Calculated properties

DFT-r2SCAN predicts that CuZn5 intermetallic in P-62m has a real part of the relative permittivity at 633 nm of 2.2 and an ε_2 at 633 nm of 43. DFT-r2SCAN predicts that Ca4CuIn3 intermetallic in P4/mmm has a real part of the relative permittivity at 633 nm of -7.9 and an ε_2 at 633 nm of 9.0. DFT-r2SCAN predicts that IrLaPN in P4/nmm has a real part of the relative permittivity at 633 nm of 9.8 and an ε_2 at 633 nm of 12. DFT-r2SCAN gives YMg4Rh5 intermetallic in P4/mmm a real part of the relative permittivity at 633 nm of -6.3 and an ε_2 at 633 nm of 13. DFT-r2SCAN gives Zr4C2Te in R-3m a real part of the relative permittivity at 633 nm of -0.07 and an ε_2 at 633 nm of 12. DFT-r2SCAN predicts that Sc3Cu2Ga7 intermetallic in R-3m has a real part of the relative permittivity at 633 nm of 3.9 and an ε_2 at 633 nm of 34. DFT-r2SCAN gives titanium manganese iron silicide (TiMnFeSi) in F-43m a real part of the relative permittivity at 633 nm of 24 and an ε_2 at 633 nm of 27. DFT-r2SCAN gives ScTaNi4Al2 intermetallic in P4/mmm a real part of the relative permittivity at 633 nm of 7.8 and an ε_2 at 633 nm of 12. DFT-r2SCAN gives Sr2RhPt3Ga4 in P-4m2 a real part of the relative permittivity at 633 nm of -7.4 and an ε_2 at 633 nm of 17. DFT-r2SCAN gives Ta2PdPt6 intermetallic in C2/m a real part of the relative permittivity at 633 nm of 1.4 and an ε_2 at 633 nm of 31. DFT-r2SCAN predicts that ScMgAu6 intermetallic in C2/m has a real part of the relative permittivity at 633 nm of -7.8 and an ε_2 at 633 nm of 20. DFT-r2SCAN gives La8Mg2In in C2/m a real part of the relative permittivity at 633 nm of -12 and an ε_2 at 633 nm of 24. DFT-r2SCAN gives MgAu5Ga intermetallic in P4/mmm a real part of the relative permittivity at 633 nm of -17 and an ε_2 at 633 nm of 8.8. DFT-r2SCAN predicts that yttrium magnesium arsenide (YMg2As2) in P-3m1 has a real part of the relative permittivity at 633 nm of 5.7 and an ε_2 at 633 nm of 3.2. DFT-r2SCAN predicts that β-ZrSi has a real part of the relative permittivity at 633 nm of 1.3 and an ε_2 at 633 nm of 17. DFT-r2SCAN gives MoFe2Ni intermetallic in P4/mmm a real part of the relative permittivity at 633 nm of 2.1 and an ε_2 at 633 nm of 47.